V5CoPb2 [P-4m2]
functional: DFT (LDA)
remark: doubtful: the average over energy may be far from the value at the Fermi level itself, and can even change the other way
D(E) averaged from about 0.2 eV below to about 0.2 eV above EF: 0.965 states/eV per atom

VCr [Imma]
functional: DFT-PBEsol
D(E) averaged from about 0.2 eV below to about 0.2 eV above EF: 0.793 states/eV per atom
average Fermi velocity: 4.257 10⁵ m/s
modulus of rigidity (Hill average): 79.47 GPa
Young's modulus E in the Hill approximation: 214.6 GPa
ν_VRH: 0.350
longitudinal wave velocity of the polycrystalline aggregate: 6.934 km/s

BaIrF6 (barium hexafluoroiridate(IV)) [R-3m], uniaxial strain ∥ [11-20]: +3%
functional: r2SCAN-L
D(E) averaged from about 0.2 eV below to about 0.2 eV above EF: 0.741 states/eV per atom
near-EF spin polarization: -99.19 %
maximum spin magnetic moment on a single atom: 0.675 μ_B

IrCo5 [P-62m]
functional: DFT-PBEsol
D(E) averaged from about 0.2 eV below to about 0.2 eV above EF: 1.217 states/eV per atom
near-EF spin polarization: -8.67 %
maximum spin magnetic moment on a single atom: 1.653 μ_B

WGe2 (tungsten digermanide) [I4/mmm], (001) in-plane biaxial strain of +3.6%
functional: WC
D(E) averaged from about 0.2 eV below to about 0.2 eV above EF: 0.269 states/eV per atom
average Fermi velocity: 4.011 10⁵ m/s
E_strain: 44.88 meV per atom
average of the two in-plane principal stresses (tension taken as positive): 12.98 GPa

LuVF6 [Fm-3m]
functional: DFT-PBEsol
remark: doubtful: the average over energy may be far from the value at the Fermi level itself, and can even change the other way
D(E) averaged from about 0.2 eV below to about 0.2 eV above EF: 0.911 states/eV per atom

SrIrNi [Imma], uniaxial strain ∥ [100]: -1.6%
functional: HSE12s+SOC
D(E) averaged from about 0.2 eV below to about 0.2 eV above EF: 0.457 states/eV per atom

RuCo2Ir2ZnGa2 [P4mm]
functional: r2SCAN+SOC
D(E) averaged from about 0.2 eV below to about 0.2 eV above EF: 0.364 states/eV per atom
maximum spin magnetic moment on a single atom: 1.679 μ_B
magnitude of the largest atomic orbital magnetic moment: 0.045 μ_B

Ba2WAuO6 [C2/m]
functional: DFT (LDA)
D(E) averaged from about 0.2 eV below to about 0.2 eV above EF: 0.242 states/eV per atom

Ti2CrIr2CuGa2 [P-4m2]
functional: DFT-PBEsol
D(E) averaged from about 0.2 eV below to about 0.2 eV above EF: 0.539 states/eV per atom
near-EF spin polarization: -44.43 %
maximum spin magnetic moment on a single atom: 1.289 μ_B

Ru2BiO6 [P-31m], (0001) in-plane biaxial strain of +3%
functional: DFT-PBEsol
remark: doubtful: the average over energy may be far from the value at the Fermi level itself, and can even change the other way
D(E) averaged from about 0.2 eV below to about 0.2 eV above EF: 0.733 states/eV per atom

Au4B [R-3m], -1.6% biaxial strain in the (0001) plane
functional: DFT-r2SCAN
D(E) averaged from about 0.2 eV below to about 0.2 eV above EF: 0.327 states/eV per atom
E_strain: 3.115 meV per atom
average of the two in-plane principal stresses (tension taken as positive): -1.873 GPa

Sr3PtIn3Sn2 [P-62m], -0.5% uniaxial strain along [0001]
functional: DFT (LDA)
D(E) averaged from about 0.2 eV below to about 0.2 eV above EF: 0.403 states/eV per atom

ordered Al0.5Ga0.5Br3 [Fm-3m]
functional: DFT-HSE06
D(E) averaged from about 0.2 eV below to about 0.2 eV above EF: 0.283 states/eV per atom

ZrPd2Cu [I4/mmm]
functional: MS2
D(E) averaged from about 0.2 eV below to about 0.2 eV above EF: 0.392 states/eV per atom
average Fermi velocity: 5.169 10⁵ m/s

bismuth-I, uniaxial strain ∥ [11-20]: +1.5%
functional: WC
remark: doubtful: the k-mesh, or the interpolation on it, may be too coarse
D(E) averaged from about 0.2 eV below to about 0.2 eV above EF: 0.123 states/eV per atom